Simulation summary

bare Cu(111) versus amorphous SiO2 with 4.1 OH per nm², initial uptake of tetrakis(ethylmethylamido)hafnium after the inhibitor butylphosphonic acid (100 Pa; a full layer wherever it stays), precursor at 10 Pa by transition-state theory on optB88-vdW//r2SCAN+rVV10 (no better than guessing on published processes) (remark: r2SCAN+rVV10 missed its lab check on sticking probabilities; first steps on ideal surfaces, not a film's selectivity; one patch of a glass that a learned potential made; the slab has a lower form; this approach missed its lab check on selectivity; uptake on Cu(111) is rough; uptake on SiO2 is rough) => orders of magnitude by which uptake on Cu(111) is faster than on SiO₂ at 150 °C -35.2, orders of magnitude by which uptake on Cu(111) is faster than on SiO₂ at 250 °C -27.8, orders of magnitude by which uptake on Cu(111) is faster than on SiO₂ at 350 °C -22.8